{"formula": "bare monoclinic HfO2(-111)", "case": "Cl atom (in Cl3Si; bonded to Si) of reacted SiCl4 (split into Cl3Si (on Hf and O) and Cl (on Hf)), coverage 0.76 per nm²", "xc": "r²SCAN+rVV10", "remark": "other products may be lower", "bond length Cl-Si [Å]": 2.01, "height above the adsorbate-free surface's top heavy atom [Å]": 3.0}
{"formula": "HfO₂ on Si(110) with an interfacial SiO₂ layer", "case": "O atom (bonded to 2 Si at 1.61 to 1.62 Å with an angle of 138°; 0.4 Å into the amorphous HfO2 from the SiO2/HfO2 interface nearest the channel's lower face) in a stack", "xc": "HSE06 ΔSCF", "remark": "atoms' shifts narrowly missed their lab check; one small model of the interface; includes this model's interface dipole", "core-level O 1s binding-energy shift (relative to the mean line inside the amorphous SiO2 on the channel's upper face) [eV]": -0.08}
{"formula": "gas-phase ion-pair formation e⁻ + SnMe3(CH2Ph) → SnMe3⁺ + CH2Ph⁻ + e⁻", "xc": "r²SCAN-D4//ωB97X-D3(BJ)", "remark": "not checked against measurements", "thermochemical threshold energy at 0 K [eV]": 7.83}
{"formula": "LuAl₂", "sg": "#227", "case": "missing lutetium atom (V_{Lu})", "xc": "PBEsol", "remark": "the same calculation in r2SCAN missed its lab check on diffusion in compounds", "effective formation energy (stoichiometric crystal at 300 °C) [eV]": 2.01}
{"formula": "zinc- and silicon-codoped wurtzite GaN, with 8.33% and 8.33% of cation sites occupied, respectively", "case": "(0001) film, -2% biaxial strain, one Ga₄₀Zn₄Si₄N₄₈ SQS", "xc": "LDA", "remark": "not checked against measurements", "longitudinal sound speed along c at open circuit [km/s]": 8.47}
{"formula": "gaseous CoCl(NH2)", "case": "name: amidochlorocobalt", "xc": "binary-encounter-Bethe (BEB) theory on Hartree-Fock orbitals with an ωB97M-V threshold", "remark": "not checked against measurements; Hartree-Fock's electronic state may differ from DFT's", "electron-impact ionization rate coefficient (Maxwellian electrons, kT = 2 eV) [m³/s]": 2.1e-16, "electron-impact ionization rate coefficient (Maxwellian electrons, kT = 3 eV) [m³/s]": 1.8e-15, "electron-impact ionization rate coefficient (Maxwellian electrons, kT = 5 eV) [m³/s]": 1.2e-14, "electron-impact ionization rate coefficient (Maxwellian electrons, kT = 10 eV) [m³/s]": 6e-14}
{"formula": "OH-terminated α-cristobalite SiO₂(101) bearing 4.9 single Si–OH groups per square nanometer", "case": "C atom (in C6H16HfN2; bonded to 3 H and C; one of 2 alike) of the adsorbed product of the step O-H* + O-Hf(NEtMe)3* → (O)2Hf(NEtMe)2* + HNEtMe (earlier: Hf(NEtMe)4 binds at O-H and loses NEtMe as HNEtMe), adsorbed at an areal density of 0.61/nm²", "xc": "PBEsol ΔSCF on r²SCAN+rVV10 geometries", "remark": "not checked against measurements; the product may have lower forms", "core-level C 1s binding-energy shift (relative to C bonded to 3 H and C in gaseous Hf(NEtMe)4) [eV]": 0.00}
{"formula": "gaseous WCl2(NH2)⁺", "case": "triplet, cation of: amidodichlorotungsten", "xc": "r²SCAN-D4//ωB97X-D3(BJ)", "remark": "the singlet is spin-contaminated, so the true gap may differ much; a ground state's spin is unsure", "electronic energy of the singlet relative to the triplet [eV]": 0.07}
{"formula": "reaction Ru(cymene)* → Ru* + cymene* on Ru(10-15)", "case": "cymene: p-cymene", "xc": "RPBE//rev-vdW-DF2", "remark": "this method puts whole depositions too far uphill", "reaction energy (each species adsorbed separately) [eV]": 0.09}
{"formula": "scission of surface-bound Rh(CH₃)F₅ into surface-bound RhF₅ and CH₃ on Rh(111)", "xc": "harmonic transition-state theory on rev-vdW-DF2", "remark": "this method missed its lab check on barriers; a much lower path may exist", "log10 of the forward rate constant in s⁻¹ (200 °C)": -1.7, "log10 of the forward rate constant in s⁻¹ (300 °C)": 0.6, "log10 of the forward rate constant in s⁻¹ (400 °C)": 2.3, "log10 of the backward rate constant in s⁻¹ (300 °C, per site at unit coverages)": -4.1}
{"formula": "α-AlF₃ (112̄0) surface", "case": "ligand transfer F* + HCl → Cl* + HF, which hands Cl to a top Al atom (originally bonded to 5 F), 1.39 nm² surface cell", "xc": "r²SCAN+rVV10", "remark": "this method missed its lab check on barriers; a lower path may exist", "activation barrier (from the adsorbed state) [eV]": 0.46, "transition-state energy (relative to the separated reactants) [eV]": -0.39, "reverse barrier (from the adsorbed products) [eV]": 0.64, "overall barrier (largest rise from any state to a later one, desorption included) [eV]": 1.31}
{"formula": "clean m-ZrO₂(1̄11)", "case": "Mo atom (bonded to 2 O and 2 Cl, and to 2 O of the surface) of intact adsorbed MoO2Cl2, adsorbed at an areal density of 0.75/nm²", "xc": "HSE06 ΔSCF on r²SCAN+rVV10 geometries", "remark": "its lab check passed, but had no case like this; its calibration, in a metal, may not carry over; at best metastable, as a reacted form is lower; less sure, as electrons probably drifted into a level that the hole pulls down; functionals disagree widely; less sure for a transition metal in a compound", "core-level Mo 3d5/2 binding energy (from the vacuum level of the adsorbate-free surface, calibrated to one measured line) [eV]": 238.19}